r2SCAN+rVV10 run on amorphous Al₂O₃ with 7.2×10¹⁴ OH/cm², reaction [C2F3O2]* + MoO2Cl2 → Cl* + [C2F3O2]MoO2Cl* at a full inhibitor layer of CF3COOH (bound by CF3COOH + OH* → C2O2F3* + H2O; 3.6 per nm²), surface cell area 1.11 nm² (remark: one patch of a glass that a learned potential made; the slab has a lower form) finished: Bader charge of the reacting Al atom at the transition state = 2.58 e, Bader charge of the reacting O atom at the transition state = -1.27 e, Bader charge of the reacting Mo atom at the transition state = 2.52 e, Bader charge of the reacting Cl atom at the transition state = -0.69 e